r2SCAN+rVV10 run on MnFePt3Ni3 (P-4m2, no. 115), same cell size and shape as MnFeCo3Ni3 finished: DOS near EF (about ±0.2 eV) = 0.497 states/eV per atom, spin polarization ratio near the Fermi energy = -21.33 %, maximum local spin moment = 3.392 Bohr magnetons
MACE-MPA-0 (machine-learned potential) run on TaCu (R-3m) finished: volume = 15.3 A^3/atom